| Crystal | Symmetry | Theory | Mean distance between the gallium site and the 4 closest atoms [angstrom] |
|---|---|---|---|
| monoclinic ordered GaP0.25As0.75 | #6 | DFT-r2SCAN | 2.430 |
| Y2Cu3Ga | Cm | DFT-r2SCAN | 2.544 |
| monoclinic Ga3SbS3 | #8 | DFT-r2SCAN | 2.415 |
| Ga3PAsSb | Cm | DFT-r2SCAN | 2.492 |
| monoclinic GaPS2Se2 | #5 | DFT-r2SCAN | 2.364 |